- V3CoRu2 (space group P4/mmm): r²SCAN interband part of Im ε(ω) at a photon energy of 0.5 eV 51, interband part of Im ε(ω) at a photon energy of 0.75 eV 53, interband part of Im ε(ω) at a photon energy of 1 eV 37, interband part of Im ε(ω) at a photon energy of 1.25 eV 31, interband part of Im ε(ω) at a photon energy of 1.5 eV 29, interband part of Im ε(ω) at a photon energy of 2 eV 45